Task: estimate the RPBE//r2SCAN+rVV10 result for the reaction Hf(NEtMe)4 → C12H31HfN4* + H* (by C-H scission; Hf(NEtMe)4 = tetrakis(ethylmethylamido)hafnium) on ruthenium (0001) with 100% of its fcc hollows filled by adsorbed H (simulation cell cross-section 1.01 nm²) (remark: r2SCAN+rVV10 missed its lab check on barriers; crowded by its periodic images).
Answer: energy barrier with respect to the adsorbed state 1.25 eV and ETS − E(separated reactants) 2.15 eV

Task: estimate the rev-vdW-DF2//r2SCAN+rVV10 result for the reaction Ru(acac)(CO)2* + H2 → RuH(CO)2* + Hacac on amorphous Si3N4 with 4.3 NH2 and 4.3 NH per nm², carrying the product of N-H* + Ru(acac)2(CO)2 → N-Ru(acac)(CO)2* + Hacac (2.33 nm² cell) (remark: not checked against measurements; its edge-sharing tetrahedra may be unusually reactive; one patch of a glass that a learned potential made; the precursor's own reaction is doubtful; the slab has a lower form).
Answer: energy barrier with respect to the adsorbed state 0.91 eV, ETS − E(separated reactants) 0.59 eV, reaction energy from the separated reactants to the adsorbed products 0.03 eV, E(separated products) − E(separated reactants) 0.24 eV and product desorption energy 0.22 eV

Task: estimate the optB88-vdW//r2SCAN+rVV10 result for the reaction O-H* + InCp → O-In* + CpH (InCp = (cyclopentadienyl)indium) on amorphous HfO2 with 6.7×10¹⁴ OH/cm² (simulation cell cross-section 1.19 nm²) (remark: r2SCAN+rVV10 missed its lab check on barriers; one patch of a glass that a learned potential made).
Answer: energy barrier with respect to the adsorbed state 0.80 eV and ETS − E(separated reactants) -0.14 eV

Q: What does optB88-vdW//r2SCAN+rVV10 give for the reaction N-H* + MoO2Cl2 → N-MoOCl2(OH)* on NH2- and H-passivated Si(100)-(2×1) with one of each on every dimer and the NH2 groups lined up on a single side of the row (simulation cell cross-section 1.18 nm²) (remark: r2SCAN+rVV10 missed its lab check on barriers; a spin crossing wasn't calculated; other bonds change too; the saddle may be that of another motion)?
A: The energy barrier with respect to the adsorbed state is 0.48 eV, the ETS − E(separated reactants) is -0.74 eV and the maximum barrier from a local minimum on the reaction path is 1.38 eV.

Q: What does HSE06-D3(BJ)//r2SCAN+rVV10 give for the reaction O-H* + Ru(PhEt)(Et-chd) → O-Ru(Et-chd)(PhEt·H)* (Ru(PhEt)(Et-chd) = (1-ethyl-1,4-cyclohexadiene)(ethylbenzene)ruthenium) on amorphous MoO3, OH coverage 4.1 nm⁻² (native MoOx model) (simulation cell cross-section 1.46 nm²) (remark: r2SCAN+rVV10 missed its lab check on barriers; a higher saddle may lie on the way; a lower path may exist; one patch of a glass that a learned potential made)?
A: The energy barrier with respect to the adsorbed state is 1.41 eV and the ETS − E(separated reactants) is -0.78 eV.

Q: What does HSE06-D3(BJ)//r2SCAN+rVV10 give for the reaction MoO2(acac)* + H2 → MoHO2* + Hacac on a-Ta2O5 at 4.7 OH nm⁻² with surface-bound O-MoO2(acac)* from the MoO2(acac)2 + O-H* ligand-exchange step with Hacac elimination (simulation cell cross-section 1.27 nm²) (remark: not checked against measurements; one patch of a glass that a learned potential made; the precursor's own reaction is doubtful; the reference surface relaxed to a lower form; the slab has a lower form)?
A: The energy barrier with respect to the adsorbed state is 1.37 eV, the ETS − E(separated reactants) is 1.22 eV, the reaction energy from the separated reactants to the adsorbed products is -0.05 eV, the E(separated products) − E(separated reactants) is 1.64 eV and the product desorption energy is 1.69 eV.

Task: estimate the optB88-vdW//r2SCAN+rVV10 result for the reaction InMe3 → C3H8In* + H* (by C-H scission, on the surface's metal atoms; InMe3 = trimethylindium) at a full inhibitor layer of butanethiol (bound by BuSH → C4H9S* + ½ H2; 5.6 per nm²), less one molecule per cell, on clean TiN(100) surface (simulation cell cross-section 1.78 nm²) (remark: not checked against measurements; from a constrained structure, not a true saddle; its electronic state is in doubt; the reference layer relaxed to a lower form).
Answer: energy barrier with respect to the adsorbed state 2.70 eV

Q: What does rev-vdW-DF2//r2SCAN+rVV10 give for the reaction Ru(CO)3(dmbd·H)* + H2 → RuH(CO)3* + dmbd·H2 on amorphous WO3 with 4.1 OH per nm² (a model of tungsten's native oxide), carrying the product of O-H* + Ru(dmbd)(CO)3 → O-Ru(CO)3(dmbd·H)* (simulation cell cross-section 1.46 nm²) (remark: not checked against measurements; a higher saddle may lie on the way; one patch of a glass that a learned potential made)?
A: The energy barrier with respect to the adsorbed state is 1.19 eV and the ETS − E(separated reactants) is 1.07 eV.

Q: What does ωB97M-V//r2SCAN+rVV10 give for the reaction MoO2(acac)* + H2 → (MoO2(acac)·H2)* (with its H-H bond parted) on hydroxylated monoclinic ZrO2(-111), with 4.5 bridging OH per nm², carrying the product of O-H* + MoO2(acac)2 → O-MoO2(acac)* + Hacac (simulation cell cross-section 1.33 nm²) (remark: not checked against measurements; a lower path may exist)?
A: The energy barrier with respect to the adsorbed state is 1.59 eV and the ETS − E(separated reactants) is 1.39 eV.

Q: What does optB88-vdW//r2SCAN+rVV10 give for the reaction MoO2Cl2 → MoOCl2(H)* + O* (in which the surface's Si-Ge bond parts, with what it took from the surface in brackets, with further changes of bonds) on Si0.5Ge0.5(100) with Si-OH and Ge-H on every dimer, zigzagging between the two sides of the row (simulation cell cross-section 1.22 nm²) (remark: r2SCAN+rVV10 missed its lab check on barriers; a lower, reacted state exists; one random arrangement of the alloy)?
A: The energy barrier with respect to the adsorbed state is 0.81 eV.

Q: What does rev-vdW-DF2//r2SCAN+rVV10 give for the reaction Ru(tmm)(CO)3 → C7H5O3Ru* + H* (by C-H scission, on the surface's metal atoms; Ru(tmm)(CO)3 = tricarbonyl(trimethylenemethane)ruthenium) on W(110), with half a layer of O in threefold hollows (2×1) (1.13 nm² cell) (remark: r2SCAN+rVV10 missed its lab check on barriers; a bond of the adsorbed molecule is much longer than in the gas; a lower, reacted state exists; a structure isn't fully relaxed; the saddle may be that of another motion)?
A: The energy barrier with respect to the adsorbed state is 0.99 eV.

Task: estimate the rev-vdW-DF2//r2SCAN+rVV10 result for the reaction N-H* + MoOCl4 → N-MoCl4(OH)* on NH2-terminated α-cristobalite SiO2(101) (4.9 NH2/nm²) (simulation cell cross-section 1.63 nm²) (remark: r2SCAN+rVV10 missed its lab check on barriers; other bonds change too; the saddle may be that of another motion; the slab has a lower form; the surface is metastable, as it has a lower form).
Answer: energy barrier with respect to the adsorbed state 1.40 eV and ETS − E(separated reactants) 0.31 eV

Task: estimate the r2SCAN+rVV10 result for the reaction Si2H6 → SiH3* + SiH3* on Ge(100)-(2×1), with one H on each dimer atom (1.28 nm² cell) (remark: this method missed its lab check on barriers; a lower path may exist).
Answer: energy barrier with respect to the adsorbed state 2.48 eV and ETS − E(separated reactants) 2.11 eV

Task: estimate the r2SCAN+rVV10 result for the reaction HfCpCl3 → Hf(C5H5)Cl2* + Cl* (HfCpCl3 = trichloro(cyclopentadienyl)hafnium) on distorted cubic TaN(100), bare (simulation cell cross-section 1.54 nm²) (remark: this method missed its lab check on barriers; a structure isn't fully relaxed; its electronic state is in doubt; the ideal slab's distortion is peculiar to this cell).
Answer: energy barrier with respect to the adsorbed state 1.09 eV

Q: What does r2SCAN+rVV10 give for the reaction [C6H5N]H* + Ru(EtCp)2 → [C6H5N]Ru(EtCp)* + EtCpH (Ru(EtCp)2 = bis(ethylcyclopentadienyl)ruthenium) at a full inhibitor layer of aniline (bound by aniline → C6H6N* + H*; 2.7 per nm²), less one molecule per cell, on bare NiSi(010), in the setting Pnma, whose b is the shortest axis (1.13 nm² cell) (remark: not checked against measurements; crowded by its periodic images; from a constrained structure, not a true saddle; the slab has a lower form)?
A: The energy barrier with respect to the adsorbed state is 4.12 eV.

Task: estimate the r2SCAN+rVV10 result for the reaction RuCpEt(CO)2 → Ru(C5H5)Et(CO)* + CO* (RuCpEt(CO)2 = dicarbonyl(cyclopentadienyl)(ethyl)ruthenium) on clean cobalt (0001) surface (simulation cell cross-section 0.84 nm²) (remark: this method missed its lab check on barriers).
Answer: energy barrier with respect to the adsorbed state 0.14 eV and ETS − E(separated reactants) -2.15 eV